Calculated properties

Formula; System; Theory; Remark; Gibbs free energy of the fourth transition state (Si-N bond cleavage) relative to the separated reactants at 25 °C [kJ/mol]; ΔGPC relative to isolated reactants (T = 25 °C) [kJ/mol]
the aqueous cleavage of the Si-N bond of Si(NH2)2(OH)-NHSiH3 (a cluster model of silicon nitride) by water (helped by NH4⁺); 3 further explicit waters, etchant at 1 mol/L, associative path; LC-ωPBE-D3(BJ)/SMD//B3LYP-D4; this method missed its lab check; 7.2; -59.0
aqueous-phase Si-N cleavage by HF + H3PO4 in Si(NH2)3-NH2 (SiN cluster model); extra explicit H2O: 3, etchant: 1 mol/L, preassociated, mechanism: associative; PBE0-D3(BJ)/SMD//B3LYP-D4; this method missed its lab check; -106.4; -163.5